crystal; space group; functional; remark; calculated band-gap energy [eV]
C10H22N2O; C2/c; HSE; -; 6.32
Cd₄Be₃Si₃O₁₂Te; P-43n; HSE; -; 4.25
Cs₂KAuF₆; Fm-3m; HSE; -; 3.09
Ba₂Sr₂Bi₂Se; I4/mmm; HSE; -; 0.95
AgGa₂Sn; C2/c; r²SCAN; -; 0.00
Ni₆SiSe₂; I4mm; HSE; -; 0.00
MoNiRu; P2₁/m; r²SCAN; -; 0.00
RbKThCl₆; P-31c; HSE; -; 6.74
Sr₂ZnUS₅; Cmc2₁; r²SCAN; -; 0.52
FePtGaO6; P-31c; HSE; -; 0.55
SmZnTl; P63/mmc; r²SCAN; 4f levels left out; 0.00
RhPdP; Pnma; HSE; -; 0.00